Simulation summary

- Y6BiAs2P3 [C2/m]: r²SCAN plasma frequency 1.81 eV, rms Fermi velocity 5.49 ×10⁵ m/s, resistivity times mean free path 86.3 ×10⁻¹⁶ Ω m², lowest plasma frequency 1.74 eV, highest plasma frequency 1.94 eV, resistivity times mean free path along best axis 77.5 ×10⁻¹⁶ Ω m²
- UVP [Pnma]: r²SCAN plasma frequency 2.45 eV, rms Fermi velocity 2.07 ×10⁵ m/s, resistivity times mean free path 18.2 ×10⁻¹⁶ Ω m², lowest plasma frequency 1.79 eV, highest plasma frequency 3.04 eV, resistivity times mean free path along best axis 12.1 ×10⁻¹⁶ Ω m²
- TiNi6Sn [P4/mmm]: r²SCAN plasma frequency 2.43 eV, rms Fermi velocity 3.26 ×10⁵ m/s, resistivity times mean free path 30.2 ×10⁻¹⁶ Ω m², lowest plasma frequency 2.42 eV, highest plasma frequency 2.44 eV, resistivity times mean free path along best axis 29.9 ×10⁻¹⁶ Ω m²
- tetragonal Zr5Mn4Pt [P4/mmm, tetragonal]: r²SCAN plasma frequency 3.69 eV, rms Fermi velocity 2.95 ×10⁵ m/s, resistivity times mean free path 11.6 ×10⁻¹⁶ Ω m², lowest plasma frequency 1.47 eV, highest plasma frequency 4.40 eV, resistivity times mean free path along best axis 8.25 ×10⁻¹⁶ Ω m²
- monoclinic Mg2AgAuAs2 [Pm, monoclinic]: r²SCAN plasma frequency 0.98 eV, rms Fermi velocity 3.67 ×10⁵ m/s, resistivity times mean free path 203 ×10⁻¹⁶ Ω m², lowest plasma frequency 0.91 eV, highest plasma frequency 1.03 eV, resistivity times mean free path along best axis 182 ×10⁻¹⁶ Ω m²
- monoclinic Nb2V2W3 [C2/m, monoclinic]: r²SCAN plasma frequency 5.59 eV, rms Fermi velocity 5.02 ×10⁵ m/s, resistivity times mean free path 9.00 ×10⁻¹⁶ Ω m², lowest plasma frequency 4.92 eV, highest plasma frequency 6.25 eV, resistivity times mean free path along best axis 7.48 ×10⁻¹⁶ Ω m²
- Li2MgIn [Fm-3m]: r²SCAN plasma frequency 6.78 eV, rms Fermi velocity 10.7 ×10⁵ m/s, resistivity times mean free path 11.6 ×10⁻¹⁶ Ω m²
- tetragonal Y2PdGa [P4/mmm, tetragonal]: r²SCAN plasma frequency 3.75 eV, rms Fermi velocity 4.57 ×10⁵ m/s, resistivity times mean free path 17.5 ×10⁻¹⁶ Ω m², lowest plasma frequency 3.02 eV, highest plasma frequency 4.07 eV, resistivity times mean free path along best axis 15.7 ×10⁻¹⁶ Ω m²
- orthorhombic Ba2Ge3 [Imm2, orthorhombic]: r²SCAN plasma frequency 2.91 eV, rms Fermi velocity 4.86 ×10⁵ m/s, resistivity times mean free path 29.1 ×10⁻¹⁶ Ω m², lowest plasma frequency 1.40 eV, highest plasma frequency 4.44 eV, resistivity times mean free path along best axis 13.2 ×10⁻¹⁶ Ω m²
- tetragonal CaLa2MgO [P4/mmm, tetragonal]: r2SCAN+rVV10 plasma frequency 3.30 eV, rms Fermi velocity 3.73 ×10⁵ m/s, resistivity times mean free path 17.5 ×10⁻¹⁶ Ω m², lowest plasma frequency 2.79 eV, highest plasma frequency 3.52 eV, resistivity times mean free path along best axis 15.4 ×10⁻¹⁶ Ω m²
- orthorhombic CrIr [Pnma, orthorhombic]: r²SCAN plasma frequency 2.39 eV, rms Fermi velocity 1.82 ×10⁵ m/s, resistivity times mean free path 17.9 ×10⁻¹⁶ Ω m², lowest plasma frequency 2.22 eV, highest plasma frequency 2.68 eV, resistivity times mean free path along best axis 15.6 ×10⁻¹⁶ Ω m²
- orthorhombic BaMgZnAl2 [Imm2, orthorhombic]: r²SCAN plasma frequency 4.47 eV, rms Fermi velocity 6.69 ×10⁵ m/s, resistivity times mean free path 16.9 ×10⁻¹⁶ Ω m², lowest plasma frequency 4.41 eV, highest plasma frequency 4.51 eV, resistivity times mean free path along best axis 15.3 ×10⁻¹⁶ Ω m²
- cubic PdPt6Cu [Fm-3m, cubic]: r²SCAN plasma frequency 6.70 eV, rms Fermi velocity 4.49 ×10⁵ m/s, resistivity times mean free path 5.78 ×10⁻¹⁶ Ω m²
- monoclinic K5Pb2S5 [C2/m, monoclinic]: r2SCAN+rVV10 plasma frequency 0.90 eV, rms Fermi velocity 2.26 ×10⁵ m/s, resistivity times mean free path 145 ×10⁻¹⁶ Ω m², lowest plasma frequency 0.23 eV, highest plasma frequency 1.49 eV, resistivity times mean free path along best axis 56.4 ×10⁻¹⁶ Ω m²
- hexagonal Pd2SnSb [P-6m2, hexagonal]: r²SCAN plasma frequency 6.34 eV, rms Fermi velocity 9.56 ×10⁵ m/s, resistivity times mean free path 11.9 ×10⁻¹⁶ Ω m², lowest plasma frequency 5.78 eV, highest plasma frequency 6.60 eV, resistivity times mean free path along best axis 11.3 ×10⁻¹⁶ Ω m²
- trigonal Cu2Al [P-3m1, trigonal]: r²SCAN plasma frequency 7.98 eV, rms Fermi velocity 11.7 ×10⁵ m/s, resistivity times mean free path 9.24 ×10⁻¹⁶ Ω m², lowest plasma frequency 7.29 eV, highest plasma frequency 8.30 eV, resistivity times mean free path along best axis 8.63 ×10⁻¹⁶ Ω m²
- orthorhombic ScMgNi [Cmcm, orthorhombic]: r²SCAN plasma frequency 4.45 eV, rms Fermi velocity 4.74 ×10⁵ m/s, resistivity times mean free path 12.7 ×10⁻¹⁶ Ω m², lowest plasma frequency 4.14 eV, highest plasma frequency 4.78 eV, resistivity times mean free path along best axis 11.6 ×10⁻¹⁶ Ω m²
- tetragonal Sc2MgFe [P4/mmm, tetragonal]: r²SCAN plasma frequency 3.87 eV, rms Fermi velocity 3.93 ×10⁵ m/s, resistivity times mean free path 14.8 ×10⁻¹⁶ Ω m², lowest plasma frequency 3.23 eV, highest plasma frequency 4.16 eV, resistivity times mean free path along best axis 12.7 ×10⁻¹⁶ Ω m²
- cubic Sr3Pd20Ge6 [Fm-3m, cubic]: r²SCAN plasma frequency 3.10 eV, rms Fermi velocity 4.28 ×10⁵ m/s, resistivity times mean free path 23.2 ×10⁻¹⁶ Ω m²
- monoclinic Sc2Ti3Ge4 [P21/c, monoclinic]: r²SCAN plasma frequency 2.36 eV, rms Fermi velocity 2.40 ×10⁵ m/s, resistivity times mean free path 22.5 ×10⁻¹⁶ Ω m², lowest plasma frequency 2.15 eV, highest plasma frequency 2.57 eV, resistivity times mean free path along best axis 19.7 ×10⁻¹⁶ Ω m²
- tetragonal YRhBi2 [P4/nmm, tetragonal]: r2SCAN+rVV10 plasma frequency 5.13 eV, rms Fermi velocity 6.98 ×10⁵ m/s, resistivity times mean free path 14.4 ×10⁻¹⁶ Ω m², lowest plasma frequency 3.51 eV, highest plasma frequency 5.77 eV, resistivity times mean free path along best axis 11.7 ×10⁻¹⁶ Ω m²
- La4SiAsTe2 [P2/m]: r2SCAN+rVV10 plasma frequency 3.08 eV, rms Fermi velocity 6.22 ×10⁵ m/s, resistivity times mean free path 32.3 ×10⁻¹⁶ Ω m², lowest plasma frequency 2.92 eV, highest plasma frequency 3.19 eV, resistivity times mean free path along best axis 30.9 ×10⁻¹⁶ Ω m²
- monoclinic La6Ru2Ir [C2/m, monoclinic]: r²SCAN plasma frequency 2.35 eV, rms Fermi velocity 2.75 ×10⁵ m/s, resistivity times mean free path 26.7 ×10⁻¹⁶ Ω m², lowest plasma frequency 1.97 eV, highest plasma frequency 2.63 eV, resistivity times mean free path along best axis 23.0 ×10⁻¹⁶ Ω m²
- HfRh4Al3 [R-3m]: r²SCAN plasma frequency 3.83 eV, rms Fermi velocity 4.25 ×10⁵ m/s, resistivity times mean free path 16.1 ×10⁻¹⁶ Ω m², lowest plasma frequency 3.22 eV, highest plasma frequency 4.10 eV, resistivity times mean free path along best axis 13.9 ×10⁻¹⁶ Ω m²